Calculated properties

[r2SCAN] BaCuInS3 (Cmcm, #63): cell volume per atom = 22 Å^3/atom
[r2SCAN+rVV10] TaSe2 (Ama2): density ρ = 8.10 g/cc, energy relative to competing phases = 12 meV atom⁻¹, crystal binding energy relative to isolated atoms = 5.51 eV atom⁻¹, electronic DOS g(E_F) = 0.24 per eV per atom; vs expt.: TaSe2 (2H, P63/mmc): density = 8.66 g/cm³
[r2SCAN] LaY3Hf2Ta2N10 (P1, #1), (012) facet (remark: may be polar): surface energy = 1.8 J/m^2
[r2SCAN] tungsten diboride (Pmmn, #59), (001) facet: surface energy = 3.2 J/m^2
[r2SCAN] wurtzite-derived Zn3WN4, (010) facet: surface energy = 1.0 J/m^2
[r2SCAN] Th4Si3Bi (R-3m, #166), (01-18) facet: r2SCAN E_ads(NH3, molecular) = -1.10 eV
[r2SCAN] LaMgSn (Pnma, #62), (112) facet: surface energy = 0.8 J/m^2
[r2SCAN+rVV10] Ba2As (P-3m1), element: H: theoretical E_g after H filling = 1.48 eV
[HSE06] GaVSiO5 (Pnma, #62): largest atom-resolved magnetic moment = 1.52 μB, volume magnetization μ_0M = 0.00 T, energy gain of the FM state over the most stable alternative spin configuration = -27 meV per magnetic atom
[r2SCAN+rVV10] K7Ga9S16 (P1, #1): cell volume per atom = 24 Å^3/atom
[r2SCAN] K2GdBr5 (Pnma, #62), (011) facet: surface energy = 0.2 J/m^2
[r2SCAN+rVV10] PtSbTe (P213, #198): ΔH_f = -0.4 eV atom⁻¹
[r2SCAN] Mg3Rh2F12 (P-421m, #113): theoretical E_g = 1.5 eV
[r2SCAN] BaNiO2 (Cmcm): shear modulus = 31 GPa, Young's modulus = 82 GPa
[r2SCAN] Hf2ZrN4 (I-42d): bulk modulus B_0 = 209 GPa
[r2SCAN+rVV10] Sn2GeI6 (Fddd, #70): theoretical E_g = 1.9 eV
[r2SCAN] Rb4NaLi3O4 (P-42m, #111): bulk modulus B_0 = 25 GPa
[r2SCAN+U] Sr8Ti7O20(O2)2 (Cmce, #64): density ρ = 5.03 g/cc, energy relative to competing phases = 52 meV atom⁻¹
[r2SCAN] CsK2Bi2ScO6 (P-3, #147): theoretical E_g = 2.9 eV
[r2SCAN] Li8BaPt4 (I4/mmm, #139): ΔH_f = -0.5 eV atom⁻¹
[r2SCAN] Sc14Hf3Zn31 (P3m1, #156): cell volume per atom = 17 Å^3/atom
[r2SCAN] SrNbO3 (C2221): density ρ = 5.54 g/cc, energy relative to competing phases = 98 meV atom⁻¹, crystal binding energy relative to isolated atoms = 6.35 eV atom⁻¹
[r2SCAN+U] hafnium titanate (P2/c, #13): net magnetic moment μ = 0.0 μB per atom
[r2SCAN] PtCu2Ag5 (P4/mmm), (112) surface: surface energy = 1.1 J/m^2
[PBEsol] Cu4Al4PSe6Br (F-43m, #216): ΔH_f = -0.5 eV atom⁻¹
[LDA] Pt4Si (Cmmm), (110) surface: surface energy = 2.0 J/m^2
[the study of adsorption in HSE06+D4 (starting from r2SCAN's structures)] Sc8Hf7WN16 (R-3m, #166), (10-14) facet: E_ads(H) from HSE06+D4 = -0.67 eV, E_ads(N) from HSE06+D4 = -1.00 eV, HSE06+D4 adsorption energy difference (H minus N) = 0.33 eV
[r2SCAN] Sr2Cu3NbO6 (P63/mcm, #193): net magnetic moment μ = 0.0 μB per atom
[r2SCAN+rVV10] Ba3TaF11 (Cmcm, #63): density ρ = 6.17 g/cc, crystal binding energy relative to isolated atoms = 5.65 eV atom⁻¹
[r2SCAN+U, with faces that a learned potential relaxed and DFT didn't] NaNi2O4 (P21/m, #11): nanoparticle formation energy ΔE_f at a size of 5 nm, using slab models relaxed only with a machine-learned interatomic potential = -1.070 eV atom⁻¹
[r2SCAN+U] Sr8Cu4(NO4)(AsO4)7 (Pm): ΔH_f = -2.0 eV atom⁻¹
[r2SCAN] CuScTi9O20 (C2/m, #12): cell volume per atom = 12 Å^3/atom